| Compound | System | Method | Remark | C_Q (e²qQ/h) of ⁶⁷Zn [MHz] |
|---|---|---|---|---|
| low-density a-InGaZnO4 (ρ = 5.53 g/cm³) | Zn atom (bonded to 4 O; to 5 O without the defect; 3.73 Å from the defect) at an O vacancy holding one H (charge -1; as H on metal; the missing O was bonded to 4 In; nearest metals In at 1.9 Å, In at 2.0 Å, In at 2.5 Å, In at 2.7 Å and Ga at 3.6 Å) | HSE06 on r2SCAN geometries | such values missed their lab check; a learned potential made the glass; metals trap two of the electrons, and in HSE06 such forms are almost never as stable as charge +1; includes a lasting rearrangement of the glass | 13.5 |